Simulation summary

According to transition-state theory on HSE06-D3(BJ)//r²SCAN+rVV10, the reaction O-H* + MoCl5 → O-MoCl4* + HCl at a full inhibitor layer of benzoic acid (bound by PhCOOH + OH* → C7H5O2* + H2O; 4.5 per nm²), less one molecule per cell, on amorphous Al2O3 surface bearing 7.2 OH groups per nm² (1.11 nm² cell, gas at 10 Pa) (remark: not checked against measurements; an unconfirmed saddle; one patch of a glass that a learned potential made; other bonds change too; the slab has a lower form; with estimated vibrations) has a log10 of the net rate per site in s⁻¹, ignoring competing reactions (250 °C) of -0.4, a log10 of the net rate per site in s⁻¹, ignoring competing reactions (400 °C) of -0.6 and a log10 of the net rate per site in s⁻¹, ignoring competing reactions (550 °C) of -0.7. According to transition-state theory on rev-vdW-DF2//r²SCAN+rVV10, SiH3(NSi2H6) adsorbed on a full inhibitor layer of butanethiol (bound by BuSH → C4H9S* + ½ H2; 6.1 per nm²), less one molecule per cell, on clean (110) surface of tungsten (1.48 nm² cell, gas at 10 Pa) (remark: not checked against measurements; its electronic state is in doubt; the reference layer relaxed to a lower form; with estimated vibrations) has a log10 of the equilibrium fractional coverage by the intact molecule, ignoring reactions (250 °C) of -9.1. At the transition-state theory on optB88-vdW//r²SCAN+rVV10 level, MoOCl4 adsorbed on amorphous HfO2 surface bearing 6.7 OH groups per nm² (1.19 nm² cell) (remark: not checked against measurements; includes a rearrangement of the surface; one patch of a glass that a learned potential made) shows a Arrhenius activation energy of molecular desorption (250 °C) of 1.88 eV, a log10 of the rate constant of molecular desorption in s⁻¹ (150 °C) of -4.6, a log10 of the rate constant of molecular desorption in s⁻¹ (250 °C) of -0.3, a log10 of the rate constant of molecular desorption in s⁻¹ (350 °C) of 2.6 and a log10 of the rate constant of molecular desorption in s⁻¹ (450 °C) of 4.6. According to transition-state theory on r²SCAN+rVV10, the reaction Ru(tmm)(CO)3 → Ru(tmm)(CO)2* + CO* (Ru(tmm)(CO)3 = tricarbonyl(trimethylenemethane)ruthenium) at a full inhibitor layer of butylamine (bound by BuNH2 → C4H10N* + ½ H2; 6.1 per nm²), less one molecule per cell, on bare Cu(111) (1.48 nm² cell, gas at 10 Pa) (remark: not checked against measurements; an unconfirmed saddle; with estimated vibrations) has a log10 of the prefactor of the reaction from the adsorbed state in s⁻¹ (250 °C) of 12.6, a log10 of the rate constant of the reaction from the adsorbed state in s⁻¹ (250 °C) of -10.9, a log10 of the reverse rate constant in s⁻¹ (250 °C) of 11.6 and a log10 of the forward rate per site in s⁻¹, ignoring the reverse reaction (250 °C) of -20.3. At the transition-state theory on rev-vdW-DF2//r²SCAN+rVV10 level, tricarbonyl(trimethylenemethane)ruthenium adsorbed on a full inhibitor layer of 1-octanethiol (bound by OctSH → C8H17S* + ½ H2; 5.7 per nm²) on clean (0001) surface of ruthenium (1.57 nm² cell, gas at 10 Pa) (remark: not checked against measurements; with estimated vibrations) shows a log10 of the equilibrium fractional coverage by the intact molecule, ignoring reactions (250 °C) of -12.0. At the r²SCAN+rVV10 level, the reaction [CH3O]* + Ru(tmm)(CO)3 → [CH3O]Ru(tmm)(CO)2* + CO (Ru(tmm)(CO)3 = tricarbonyl(trimethylenemethane)ruthenium) at a full inhibitor layer of trimethoxy(phenyl)silane (bound by SiPh(OMe)3 → SiC8H11O2* + CH3O*; 1.1 per nm²) on bare TiN(100) (1.78 nm² cell) (remark: not checked against measurements) shows a reaction energy (from the separated reactants to the adsorbed products) of -0.02 eV and a reaction energy (from the separated reactants to the separated products) of 0.64 eV. At the optB88-vdW//r²SCAN+rVV10 level, the reaction [C6H5N]H* + Ru(EtCp)2 → [C6H5N]Ru(EtCp)* + EtCpH (Ru(EtCp)2 = bis(ethylcyclopentadienyl)ruthenium) at a full inhibitor layer of aniline (bound by aniline → C6H6N* + H*; 1.4 per nm²), less one molecule per cell, on dried amorphous SiO2 surface exposing strained Si sites (free OH density 1.4 nm⁻²) (1.45 nm² cell) (remark: not checked against measurements; one patch of a glass that a learned potential made; the slab has a lower form) shows a transition-state energy (relative to the separated reactants) of 1.53 eV, a reaction energy (from the separated reactants to the adsorbed products) of 0.46 eV and a reaction energy (from the separated reactants to the separated products) of 1.81 eV. At the rev-vdW-DF2//r²SCAN+rVV10 level, the reaction C3H9Si* + H2 → C3H10Si + H* at a full inhibitor layer of (diethylamino)trimethylsilane (bound by SiMe3(NEt2) → C4H10N* + SiC3H9*; 1.3 per nm²) on clean (110) surface of molybdenum (1.54 nm² cell) (remark: r2SCAN+rVV10 missed its lab check on layers' densities and losses) shows a reaction energy (from the separated reactants to the separated products) of 0.55 eV. According to rev-vdW-DF2//r²SCAN+rVV10, the reaction Si-H* + Hf(NEtMe)4 → Si-Hf(NEtMe)3* + HNEtMe (Hf(NEtMe)4 = tetrakis(ethylmethylamido)hafnium) on H/Si(110) (1 H on each first-layer Si) (1.25 nm² cell) (remark: not checked against measurements; crowded by its periodic images) has a reaction energy (from the separated reactants to the separated products) of -0.10 eV. According to HSE06-D3(BJ)//r²SCAN+rVV10, the reaction Ru(EtCp)* + H2 → RuH* + EtCpH on amorphous WO3 with 4.1 OH per nm² (a model of tungsten's native oxide), carrying the product of O-H* + Ru(EtCp)(NC4H4) → O-Ru(EtCp)* + pyrrole (1.46 nm² cell) (remark: not checked against measurements; a lower path may exist; one patch of a glass that a learned potential made; the reference surface relaxed to a lower form) has a transition-state energy (relative to the separated reactants) of 0.90 eV. At the RPBE//r²SCAN+rVV10 level, the reaction Ru(C6H6)(chd) → Ru(C6H6)* + chd* (Ru(C6H6)(chd) = (benzene)(1,3-cyclohexadiene)ruthenium) on bare C54-TiSi2(001) (1.57 nm² cell) (remark: not checked against measurements; the slab has a lower form) shows a reaction energy (from the separated reactants to the adsorbed products) of -2.06 eV.